When the reaction La-O + NH3 → La-NH2 + H-O of one molecule with one La-O bond in La2O3 (amorphous) (one typical site: 2.46 Å bond, attacked La with 7 O neighbors, leaving O with 4 La neighbors, angles to the bond 104°, 106° and 135°) is calculated with PBE0-D3(BJ) on r²SCAN+rVV10 geometries (remark: not checked against measurements; a learned potential made the glass; other bonds change too; the search is unsure in glasses with a metal; includes a lasting rearrangement of the glass), the ΔE(free molecule + empty glass → pre-reaction complex) is -0.69 eV. We ran r²SCAN on r²SCAN+rVV10 geometries on the reaction As-As + HF → As-F + H-As of one molecule with one As-As bond in As2Se3 (amorphous) (at one 2.57 Å bond picked for a low product, with the attacked As bonded to 2 Se and 1 As, and the leaving As to 2 Se and 1 As at angles of 97° and 98° to the bond) (remark: not checked against measurements; a learned potential made the glass) and found that its ΔE(free molecule + empty glass → pre-reaction complex) is -0.19 eV. When the reaction B-O + CH3OH → B-OCH3 + H-O of one molecule with one B-O bond in BPSG oxide with atomic ratios B/Si = 3/14 and P/Si = 2/14 (simulation cell Si28B6P4O75) (for cleavage of one typical 1.36 Å bond between the B under attack (bound to 3 O) and the departing O (bound to 1 B and 1 Si, bond angle 139°)) is calculated with rev-vdW-DF2 on r²SCAN+rVV10 geometries (remark: not checked against measurements; the glass is a bond-switching model; other bonds change too), the ΔE(free molecule + empty glass → pre-reaction complex) is -0.32 eV. When the reaction Si-C + CH3OH → Si-OCH3 + H-C of one molecule with one Si-C bond in hydrogenated amorphous silicon carbide (SiC:H) with 42% H (modelled as Si40C44H60) (at one 1.86 Å bond picked as typical, with the attacked Si bonded to 1 H and 3 C, and the leaving C to 4 Si at angles of 95°, 104° and 109° to the bond) is calculated with PBE0-D3(BJ) on r²SCAN+rVV10 geometries (remark: not checked against measurements; the glass is a bond-switching model), the ΔE(free molecule + empty glass → pre-reaction complex) is 0.39 eV.